First-principles data

At the r2SCAN meta-GGA level, substitutional La on the Ta site in amorphous Ta36Si14N50 (mean over sites) (remark: a learned potential made the glass) shows a Bader charge of La of 1.66 e, a Bader volume of La of 17.9 Å³, a magnetic moment of La of 0.0 μB and a distance from La to its nearest atom of 2.33 Å.
According to r2SCAN meta-GGA, an excess La atom in non-crystalline WN (relaxed from the largest voids, mean over sites) (remark: a learned potential made the glass) has a Bader charge of La (at rest) of 1.78 e, a Bader volume of La (at rest) of 17.4 Å³, a magnetic moment of La (at rest) of 0.0 μB and a distance from La to its nearest atom (at rest) of 2.39 Å.
According to r2SCAN meta-GGA, an extra La atom in amorphous Si3N4 (charge +1, mean over cells) (remark: a learned potential made the glass; the guest binds to a flaw of the glass in some cells) has a Bader charge of La (at the start of migration) of 2.07 e, a net spin moment (at the start of migration) of 0 μB, a distance from La to its nearest atom (at the start of migration) of 2.42 Å and a strain energy of the glass (at the start of migration) of 5.60 eV.
According to r2SCAN meta-GGA, the N–vacancy complex (N_O–V_La) in hexagonal La2O3 (space group P-3m1) (charge +2, on the O site with 4 La at 2.37 to 2.45 Å) has a Bader charge of La (one atom 3.4 Å from the defect's centre) of 2.06 e, a Bader charge of O (one atom 3.4 Å from the defect's centre) of -1.38 e, a Bader charge of La (one atom 3.5 Å from the defect's centre) of 2.08 e, a Bader charge of O (one atom 3.7 Å from the defect's centre) of -1.38 e, a Bader charge of O (one atom 3.8 Å from the defect's centre) of -1.43 e and a Bader charge of La (one atom 3.9 Å from the defect's centre) of 2.10 e.